Calculated properties

B2GP-PLYP-D3(BJ)//ωB97X-D3(BJ) predicts that gaseous Ti(SiH3)4 (name: tetrakis(silyl)titanium) (remark: not checked against measurements) has an adiabatic ionization energy (the cation is rearranged) of 5.41 eV, a vertical electron affinity of 2.32 eV, an adiabatic electron affinity of 2.71 eV and an anion vertical detachment energy of 2.96 eV. CCSD(T)//ωB97X-D3(BJ) gives gaseous Zn(NEt2) (name: (diethylamido)zinc) (remark: not checked against measurements; the ion is at best metastable) an adiabatic ionization energy of 7.23 eV. r2SCAN-D4//ωB97X-D3(BJ) gives gaseous P2 (name: diphosphorus) (remark: not checked against measurements) an adiabatic ionization energy of 10.39 eV, a vertical electron affinity of 0.57 eV, an adiabatic electron affinity of 0.77 eV and an anion vertical detachment energy of 0.80 eV. r2SCAN-D4//ωB97X-D3(BJ) predicts that gaseous PClBr2 (name: dibromochlorophosphine) (remark: not checked against measurements) has an adiabatic ionization energy of 9.24 eV, a vertical electron affinity of 0.28 eV, an adiabatic electron affinity of 1.81 eV and an anion vertical detachment energy of 3.53 eV. r2SCAN-D4//ωB97X-D3(BJ) gives gaseous GeO2 (name: germanium dioxide) (remark: not checked against measurements) an adiabatic ionization energy of 11.70 eV, a vertical electron affinity of 1.20 eV, an adiabatic electron affinity of 2.17 eV and an anion vertical detachment energy of 3.01 eV. ωB97M-V//ωB97X-D3(BJ) gives gaseous BiH2 (name: bismuth dihydride) an adiabatic ionization energy of 8.17 eV. ωB97M-V//ωB97X-D3(BJ) predicts that gaseous MoCl3Br2 (name: dibromotrichloromolybdenum) (remark: not checked against measurements; a ground state's spin is unsure) has an adiabatic ionization energy of 9.29 eV. ωB97M-V//ωB97X-D3(BJ) predicts that gaseous Rh(NMe2)3 (name: tris(dimethylamido)rhodium) (remark: not checked against measurements; a structure keeps a stray imaginary mode) has an adiabatic ionization energy of 6.84 eV.